Simulation summary

When Cs4Ag2PBi [#38] is calculated with r2SCAN, the volume is 40.0 Å^3/atom.
When CuAgSbO3 [#7] is calculated with HSE12s+SOC, the calculated bandgap energy is 2.72 eV.
We ran PBEsol on Sr2Tl2Se5 [#46] and found that its volume is 30.3 Å^3/atom.
When CTe2 (carbon ditelluride) [#64] (at 1.5 GPa) is calculated with r2SCAN+D3(BJ), the lattice constant a is 6.491 Å, the b-axis length is 6.014 Å, the lattice constant c is 9.086 Å, the density is 5.004 g/cm³, the mean nearest-neighbor separation is 1.909 Å and the min. C–1NN distance is 1.909 Å.